Computed values

| crystal | space group | functional | mean Bader charge (Y) [e] | mean Bader charge (Zr) [e] | mean Bader charge (B) [e] |
|---|---|---|---|---|---|
| YZrB4 | Immm | DFT-r2SCAN | 1.61 | 1.63 | -0.81 |